{"formula": "post-reactive complex for NbHF4 + SiH4 → NbH2F3 + SiH3F (ligand exchange, gas phase)", "case": "singlet state", "xc": "ωB97X-D3(BJ)", "r(Nb–F) of the scissile bond [angstrom]": 2.36, "Nb-F MBO (bond broken on reaction)": 0.16, "r(Si–H) of the scissile bond [angstrom]": 2.68, "Si-H MBO (bond broken on reaction)": 0.02, "Nb–H distance (bond formed in the reaction) [angstrom]": 1.75, "Mayer bond order of the Nb–H bond formed in the reaction": 0.94}
{"formula": "amorphous indium-gallium oxide (3:1 In:Ga)", "case": "In atom (bonded to 6 O; 3.58 Å from the defect) at an O vacancy holding two H (charge +2; as one H on metal and a hydroxyl; the missing O was bonded to 3 In and 1 Ga; nearest metals Ga at 2.0 Å, In at 2.1 Å, In at 2.2 Å, In at 2.4 Å and In at 3.6 Å)", "xc": "DFT-r2SCAN", "remark": "such values missed their lab check, which had only other elements; a learned potential made the glass; the sign means little, as η is near 1", "¹¹⁵In quadrupolar coupling constant C_Q [MHz]": 214, "quadrupole asymmetry parameter η": 0.92}